Computed values

| formula | symmetry | functional | remark | result |
|---|---|---|---|---|
| hexagonal antimony selenoiodide | P6₃mc | MACE-MPA-0+D3(BJ) (machine-learned potential) | - | elastic constant C44 8.19 GPa; Poisson's ratio (Hill average) 0.299 |
| Na2UF6 | P321 | DFT-PBEsol | - | elastic constant C44 24.13 GPa; largest spin moment on one atom 1.661 μB; Poisson's ratio (Hill average) 0.296; longitudinal speed of sound in a polycrystal 3.876 km/s; transverse speed of sound in a polycrystal 2.087 km/s; elastic Debye temperature 297.3 K |
| tetragonal Ga₄Mn₂Sc | I4/mmm | DFT-HSE06 | doubtful | elastic constant C44 37.77 GPa; Poisson's ratio (Hill average) 0.241; longitudinal speed of sound in a polycrystal 4.564 km/s; transverse speed of sound in a polycrystal 2.665 km/s; elastic Debye temperature 343.6 K |
| rhombohedral PbGe₈C | R3m | MACE-MPA-0 (machine-learned potential) | - | elastic constant C44 16.71 GPa; Poisson's ratio (Hill average) 0.334; longitudinal speed of sound in a polycrystal 3.823 km/s; transverse speed of sound in a polycrystal 1.909 km/s; elastic Debye temperature 225.0 K |
| Ga4B2As5Sb | P3m1 | SevenNet-0 (machine-learned potential) | - | elastic constant C44 11.62 GPa; Poisson's ratio (Hill average) 0.364; Vickers hardness (empirical estimate) 3.001 GPa; longitudinal speed of sound in a polycrystal 4.172 km/s; transverse speed of sound in a polycrystal 1.930 km/s; elastic Debye temperature 235.9 K |
| tetragonal MnRb₃Cl₅ | I4/mcm | PET-OMat-S (machine-learned potential) | - | elastic constant C44 8.55 GPa; Poisson's ratio (Hill average) 0.280; longitudinal speed of sound in a polycrystal 2.747 km/s; transverse speed of sound in a polycrystal 1.518 km/s; elastic Debye temperature 157.0 K |
| rhombohedral NaCsO₈BrCl | R3m | MACE-MPA-0+D3(BJ) (machine-learned potential) | - | elastic constant C44 7.06 GPa; Poisson's ratio (Hill average) 0.291; longitudinal speed of sound in a polycrystal 2.486 km/s; transverse speed of sound in a polycrystal 1.349 km/s; elastic Debye temperature 173.3 K |
| tetragonal CuPt₅Si | P4/mmm | PET-OMat-S (machine-learned potential) | - | elastic constant C44 72.57 GPa; Poisson's ratio (Hill average) 0.358; longitudinal speed of sound in a polycrystal 4.258 km/s; transverse speed of sound in a polycrystal 2.003 km/s; elastic Debye temperature 270.5 K |